## ZnPdRhAg [F-43m]
DFT-LDA results
lowest Γ-point phonon frequency excluding acoustic modes (imaginary reported as negative): 152.4 1/cm

## vacancy-ordered double perovskite Cs<sub>2</sub>TeI<sub>6</sub>
r²SCAN+D3(BJ)-ATM results
lowest Γ-point phonon frequency excluding acoustic modes (imaginary reported as negative): 14.04 1/cm
average high-frequency dielectric constant: 5.056
direction-averaged n(0): 2.248
linear birefringence (e-ray index minus o-ray index): 0.000